Computed values

| Crystal | Symmetry | System | Theory | Remark | Result |
|---|---|---|---|---|---|
| cubic Cu$_{2}$Ge | Fm$\bar{3}$m, #225 | - | r2SCAN meta-GGA | - | volume 14.8 Å³/atom |
| Cd3BiClI2 | Pm | - | HSE06 hybrid DFT | - | calculated band gap 0.65 eV |
| monoclinic WPbCa$_{2}$O$_{6}$ | C2/m, #12 | - | r2SCAN meta-GGA | - | hole mass (harmonic mean over directions) 0.596 m_e; highest zone-centre vibration of the computed cell 792.2 cm⁻¹ |
| monoclinic Cd$_{3}$ZnS$_{2}$Te$_{2}$ | Cm, #8 | - | DFT (PBEsol) | - | shear modulus (Hill average) 17.51 GPa; Young's modulus (Hill average) 47.21 GPa; Poisson's ratio (Hill average) 0.348; longitudinal speed of sound in a polycrystal 3.707 km/s; transverse speed of sound in a polycrystal 1.790 km/s |
| tetragonal MoO$_{2}$ | - | +3.6% shear strain between [110] and [001] | optB88-vdW | - | magnetic moment 0.65 μB/atom |
| rhombohedral PbBaTe$_{2}$ | R$\bar{3}$m, #166 | - | DFT (PBEsol) | - | bulk modulus 38 GPa |
| LaHgS2 | Pmma | - | r2SCAN meta-GGA | - | density of states within about 0.2 eV of the Fermi level 0.573 states/eV per atom |
| Ba2AgP | R3m | - | DFT (PBEsol) | doubtful | mean electronic relative permittivity 11.10; long-wavelength refractive index (mean over directions) 3.331 |
| Hf2AlN3 | Immm | - | PET-OMat-S (machine-learned potential) | - | lowest optical phonon at the zone centre (negative if imaginary) 131.7 cm⁻¹ |
| Ag3VS3Se | R3m | - | PET-OMat-S (machine-learned potential) | - | formation energy -0.40 eV/atom |
| tetragonal AgNa$_{2}$AsSe$_{4}$ | I$\bar{4}$, #82 | - | r2SCAN meta-GGA | - | electron effective mass 4.15 m_e |
| tetragonal Al$_{7}$AuLa$_{2}$ | P4mm, #99 | - | DFT (PBEsol) | - | bulk modulus 83 GPa |